Calculated properties

| Formula | Space group | Case | Method | Remark | Result |
|---|---|---|---|---|---|
| marcasite-type NiSe2 | Pnnm, no. 58 | - | PBEsol+DMFT | - | largest lasting magnetic moment of any d shell in the paramagnetic regime 0.248 μB; max. d-shell μ_inst 1.085 μB; mass enhancement factor 1.478 |
| Sr4TaTi3O12 | Im-3m | neutral O vacancy (next to 1 Ta and 1 Ti), 40-atom cell, from the pure elements | MACE-MPA-0 (machine-learned potential) | - | formation energy E_f 6.63 eV |
| Ba5SnGe2 | Fmmm | Cu substituting for Ge, 1 in 8 | r2SCAN | - | lattice parameter along the a axis 12.35 Å; b-axis lattice constant 12.45 Å; c lattice constant 16.71 Å; ⟨dNN⟩ at the dopant site 2.401 Å; ΔV_atom/V_atom -0.056 % |
| CdBe2S3 | Cc, no. 9 | - | MS2 | doubtful: it includes the strain energy of another functional's geometry | enthalpy of formation -0.96 eV/atom |
| Sr2ScZrO6 | C2/m, no. 12 | - | LDA | - | electronic DOS in a window of about ±0.4 eV centered on the Fermi energy 0.858 states/eV per atom |
| Au7Ag6 | R-3m | - | EAM (force field) | - | cell volume per atom 17.8 Å³/atom |
| Ca4Pt2Pd | R-3m, no. 166 | - | SOGGA11 | - | cell volume per atom 25.5 Å³/atom |
| Sc2In3AlN6 | P31m, no. 157 | O_N (next to 3 In and 1 Sc), 16.7% O doping | r2SCAN | - | calculated largest energy gap near the Fermi level 1.184 eV; calculated HOMO-LUMO gap 0.000 eV |
| BaSr2Pd2(110) surface | Cmc2_1, no. 36 | 13.2 Å thick | r2SCAN | - | mean nearest-neighbor separation 2.970 Å; geometric slab thickness excluding atomic radii 12.72 Å; shortest nearest-neighbor distance 2.744 Å |
| Sc2Zn2Sn | - | (100) film, ca. 10 Å thick, in the ordered crystal's own setting, outermost Sc sites occupied by Hf | HSE06 | - | electronic DOS in a window of about ±0.2 eV centered on the Fermi energy 0.585 states/eV per atom |
| Sr2Ni3 | Cmce, no. 64 | - | mBEEF | doubtful: it includes the strain energy of another functional's geometry | enthalpy of formation 0.03 eV/atom |
| Ru3Sn7 | Im-3m, no. 229 | Si_Sn (7-fold site), 1 in every 28 substituted | r²SCAN+D3(BJ)-ATM | - | substitution energy 0.12 eV |
| Mg3Au12In | P4/mmm, no. 123 | V_Au⁰ (site 5 of 5), 32-atom supercell, referenced to the pure elements | PET-OMAD-S (machine-learned potential) | - | formation energy E_f 0.47 eV |
| Be3ZnO4 | I-42m, no. 121 | - | HSE06 | - | calculated largest energy gap near the Fermi level 6.379 eV; calculated HOMO-LUMO gap 6.379 eV |
| HgZn3Se4 | P3m1, no. 156 | - | optB88-vdW | doubtful: it includes the strain energy of another functional's geometry | enthalpy of formation -0.54 eV/atom |
| Nb3Te2Se4 | P1, no. 1 | - | HSE06+D3(BJ) | - | enthalpy of formation -0.81 eV/atom |
| Rb2CuBr3 | Pnma | Cl substituting for Br (site 1 of 3), 1 in 24 | r2SCAN | - | substitution energy -0.30 eV |
| Ni5Cu6(100) surface | C2/m, no. 12 | 12.2 Å thick | PBEsol | - | work function φ 4.72 eV |
| Pd8SbSe2 | C2/m | - | r2SCAN | - | cell volume per atom 16.3 Å³/atom |
| Y4MnGe8 | Pmm2, no. 25 | Mn_Ge⁰ (site 2 of 8), 26-atom simulation cell | PBEsol | doubtful | electronic DOS in a window of about ±0.4 eV centered on the Fermi energy 0.546 states/eV per atom; spin polarisation of the electronic states near the Fermi level -6.39 %; total spin moment ms of the cell 2.22 μB; maximum site-projected spin moment 1.820 μB |
| HfGe2 | P3_212, no. 153 | - | PBEsol | - | electronic DOS in a window of about ±0.4 eV centered on the Fermi energy 0.363 states/eV per atom |
| Ba2Rh3IrSn4 | P-4m2, no. 115 | Cd_Sn (site 2 of 3), 1 in every 16 substituted | r2SCAN | - | electronic DOS in a window of about ±0.4 eV centered on the Fermi energy 0.574 states/eV per atom |
| Sn3Ge4 | P-1 | Tl substituting for Sn (site 3 of 3), 1 in 12 | r2SCAN | - | substitution energy 0.76 eV |
| PbCdBr2I2 | C2/m, no. 12 | Br_I⁰, 36-atom supercell, referenced to the pure elements | vdW-DF2 | doubtful: it includes the strain energy of another functional's geometry | formation energy E_f -0.41 eV |
| Ti2Co3Ge(10-10) surface | P6_3/mmc, no. 194 | 4.2 Å thick | HISS | - | electronic DOS in a window of about ±0.2 eV centered on the Fermi energy 0.510 states/eV per atom |
| L12 Pd3Sn | Pm-3m | Si substituting for Sn, 1 in 8 | PBEsol+DMFT | - | largest lasting magnetic moment of any d shell in the paramagnetic regime 0.003 μB; max. d-shell μ_inst 0.686 μB |
| SnMoS3Se | C2/m, no. 12 | - | r²SCAN+rVV10 | - | average spacing between neighboring layers 6.027 Å |
| stannite-type Cu2CdGeTe4 | - | - | PBE0 | - | calculated HOMO-LUMO gap 1.228 eV |
| Sc4GeTeSe2 | P2/m, no. 10 | V_Sc⁰ (next to 2 Ge, 3 Se and 1 Te), 32-atom supercell, referenced to the pure elements | PET-OMat-S (machine-learned potential) | - | formation energy E_f 2.09 eV |
| SrPbSe2(11-20) surface | R-3m, no. 166 | 8.7 Å thick | PBEsol | - | ionisation energy 4.41 eV |
| Ga2Al3 | R-3m, no. 166 | Pb_Al (next to 6 Al and 6 Ga), 1 in every 21 substituted | LDA | doubtful: it includes the strain energy of another functional's geometry | substitution energy 0.87 eV |
| Cd4Zn2S3Te3 | P3m1, no. 156 | O_i⁰, 36-atom supercell, referenced to the pure elements | SCAN | doubtful: it includes the strain energy of another functional's geometry | formation energy E_f -0.26 eV |